Calculated properties

formula & symmetry & system & functional & remark & result \\
\hline
wurtzite-type GaN with magnesium substituted on 16.7% and zirconium on 16.7% of the cation sites & - & (0001) film, 0% biaxial strain, one Ga$_{32}$Mg$_{8}$Zr$_{8}$N$_{48}$ SQS, single-domain & r2SCAN meta-GGA & the same calculation in r2SCAN+rVV10 missed its lab check & d$_{33}$,eff of a clamped film along the film normal 6.97 pm/V \\
gas-phase dissociative ionization e⁻ + SnEtCl2 → SnEtCl⁺ + Cl + 2 e⁻ & - & - & PBE0-D3(BJ)//ωB97X-D3(BJ) & not checked against measurements & 0 K thermochemical threshold energy 10.69 eV \\
bilayer of MoSSe (S-Mo-Se from the bottom) in AbA BaB stacking & - & stacking notation starts at the bottom, capitals mark anions & HSE06 on r2SCAN+rVV10 geometries & not checked against measurements & computed VBM–CBM gap 1.23 eV \\
an O vacancy near the interface of amorphous Al2O3 on ZnO(11-20) & - & 5.3 Å into the amorphous Al2O3 from interface 1, total charge +1, reaction: H in the O vacancy → the vacancy + H on a nearby anion & r2SCAN + harmonic transition-state theory & one path at one site in one model; the products have a lower arrangement; only H's modes are counted; no tunnelling; not checked against measurements & ratio of reverse rate constants for H and D, k$_{r}$(H)/k$_{r}$(D), at 125 °C 3.4; ratio of reverse rate constants for H and D, k$_{r}$(H)/k$_{r}$(D), at 400 °C 2.2 \\
gas-phase reaction BMe2(OMe) → BMe2 + OMe & - & - & r2SCAN-D4//PBE0-D3(BJ) & not checked against measurements & reaction enthalpy for bond cleavage at 298 K 532.3 kJ/mol \\
O vacancy in an m-HfO$_{2}$(010) stack contacted on both sides by TiN(001) electrodes & - & at interface 1, 2.0 Å away from the last atomic plane of the electrode, bonded to 3×Hf and 1×Ti, 9.4×10¹³ cm⁻² & r2SCAN meta-GGA & one site in one model; not checked against measurements & formation energy at the metal gate Fermi level, chemical potential from O$_{2}$ molecules 5.74 eV; scavenging reaction energy, this site's O to an inner N site of the electrode with the N pushed interface-ward or into the interface, negative if favorable 5.83 eV; reaction energy for O scavenging from this site by an existing N vacancy in the electrode (negative = exothermic) 1.17 eV; O transfer energy from this site to the nearer interface (negative = favourable) -0.38 eV \\
hydroxylated h-La$_{2}$O$_{3}$(0001) with 10.0 OH nm⁻² & - & butanethiol adsorbed, 1.20 nm² periodic slab model & transition-state theory on ωB97M-V//r2SCAN+rVV10 & not checked against measurements; includes a rearrangement of the surface; the slab has a lower form; the surface has many forms, and lower ones may exist & Arrhenius E$_{des}$ for intact molecular desorption at 250 °C 0.66 eV; log10 k$_{des}$ (k$_{des}$ in s⁻¹) for desorption of the intact molecule at 150 °C 9.7; log10 k$_{des}$ (k$_{des}$ in s⁻¹) for desorption of the intact molecule at 250 °C 11.2; log10 k$_{des}$ (k$_{des}$ in s⁻¹) for desorption of the intact molecule at 350 °C 12.2; log10 k$_{des}$ (k$_{des}$ in s⁻¹) for desorption of the intact molecule at 450 °C 12.9 \\
amorphous HfO$_{2}$ with 6.7 OH/nm² & - & reaction O-H* + HfCpCl3 → O-HfCl3* + CpH (HfCpCl3 = trichloro(cyclopentadienyl)hafnium), 10 Pa gas pressure, 1.19 nm² cell & transition-state theory on ωB97M-V//r2SCAN+rVV10 & r2SCAN+rVV10 missed its lab check on sticking probabilities; one patch of a glass that a learned potential made & Arrhenius activation energy of the surface reaction starting from the adsorbed state at 250 °C 1.28 eV; log k (base 10, k in s⁻¹) for the surface reaction from the adsorbed state at 250 °C 1.1; common logarithm of the rate coefficient for the reverse process (per second) at 250 °C 7.0; log10 of the reactive uptake coefficient at 250 °C 0.0 \\
β-Si$_{3}$N$_{4}$(0001) surface with 6.0 NH$_{2}$ and 6.0 NH groups per nm² & - & etch step (*N)2SiF2 + H(g) → (*N)SiF2• + *NH (H• breaking the Si-N back bond, from the N side; once the site has reacted with 1 HF; the site also has a dative bond to *NH2), in-plane supercell area: 1.50 nm2 & transition-state theory on HSE06-D3(BJ)//r2SCAN+rVV10 & this method missed its lab check on barriers; semilocal DFT tends to lower or remove radicals' barriers & common logarithm of the reaction frequency per free site in s⁻¹ at 25 °C, gas supplied at 1 Torr -6.4; common logarithm of the reaction frequency per free site in s⁻¹ at 250 °C, gas supplied at 1 Torr -1.6; common logarithm of the reaction frequency per free site in s⁻¹ at 600 °C, gas supplied at 1 Torr 0.9 \\
amorphous InGaZnO4 (cooled at 270 K/ps) & - & Zn atom (with a share of the trapped electrons; neighbours O at 1.91, 1.94 and 1.94 Å; nearest metal Zn at 2.42 Å; 3.64 Å from the defect) at interstitial H (charge -1; as a hydroxyl; nearest metals In at 2.7 Å, In at 2.8 Å, Ga at 3.2 Å, In at 3.5 Å and Zn at 3.5 Å) & r2SCAN ΔSCF & not checked against measurements; a learned potential made the glass; it may ionize in a larger cell; metals trap two of the electrons, and in HSE06 such forms are almost never as stable as charge +1; without the cell's charged background, about 0.2 eV higher per unit of positive charge & Zn 2p core-level binding energy shift relative to the Zn average in the defect-free film -0.59 eV \\
the reaction RuHOF3* → RuOF3* + H* on Ru(0001) & - & - & harmonic transition-state theory on optB88-vdW//rev-vdW-DF2 & the same calculation in rev-vdW-DF2 missed its lab check on barriers; further bonds break past the saddle & log10 k$_{f}$(200 °C) in s⁻¹ 9.2; log10 k$_{f}$(300 °C) in s⁻¹ 10.0; log10 k$_{f}$(400 °C) in s⁻¹ 10.5; common logarithm of the rate constant of the back reaction in s⁻¹ per site, at 300 °C and unit coverages 6.0 \\
cubic Cu & Fm$\bar{3}$m, cubic & Si_Cu at the ISF on the (111) plane & PBEsol on r2SCAN geometries & not checked against measurements & segregation energy at the site closest to the fault plane (negative = bound) -0.108 eV \\
MoOCl2 adsorbed on Si-terminated Mo3Si(110) & - & - & detailed balance with unit sticking on rev-vdW-DF2 & this method missed its lab check on binding energies; some starts fell apart, so it may be short-lived & lg(k$_{des}$/s⁻¹) at T = 200 °C -21.4; lg(k$_{des}$/s⁻¹) at T = 300 °C -14.4; lg(k$_{des}$/s⁻¹) at T = 400 °C -9.5 \\
amorphous 2:2:1 indium-gallium-zinc oxide & - & O atom (bonded to 2 In and 2 Zn; 3.04 Å from the defect) at interstitial H (charge +1; as a hydroxyl; nearest metals Zn at 2.4 Å, Zn at 2.6 Å, In at 2.7 Å, In at 2.7 Å and In at 2.8 Å) & r2SCAN meta-GGA & not checked against measurements; a learned potential made the glass; without the cell's charged background, about 0.2 eV higher per unit of positive charge; with the core hole its sign may differ & O 1s binding energy shift in the initial-state approximation, relative to the O mean in the pristine film -0.08 eV; initial-state O 1s core-level binding energy shift relative to the same atom in the defect-free structure 0.10 eV \\
gas-phase reaction AlH(CH3)F → AlF + CH4 & - & - & transition-state theory on r2SCAN-D4//PBE0-D3(BJ) with Lindemann falloff & the same calculation in ωB97M-V missed its lab check on main-group rates & log10 of the rate constant in s⁻¹ at 300 °C in 100 Pa of N$_{2}$ -14.9 \\
Al3Ti & I4/mmm & 0.2 at.% excess Al, D022 structure & RPBE + dilute-defect thermodynamics & the same calculation in r2SCAN missed its lab check on diffusion in compounds & effective diffusion activation energy, Al vacancy mechanism, c direction, 300 °C, including vacancy formation and migration 3.56 eV; effective activation energy for diffusion along c via the Al antisite-vacancy pair at 300 °C (formation + migration) 4.28 eV; effective activation energy for diffusion along c via the Ti antisite-vacancy pair at 300 °C (formation + migration) 6.28 eV; effective diffusion activation energy, interstitial Al, c direction, 300 °C, including formation and migration contributions 3.27 eV; effective diffusion activation energy, interstitial Ti, c direction, 300 °C, including formation and migration contributions 6.07 eV \\